Calculated properties

## antiperovskite TlCa₃N, neutral interstitial Ca (Caᵢ), 40-atom supercell
LDA results
density of states within about 0.4 eV of the Fermi energy: 0.668 states/eV per atom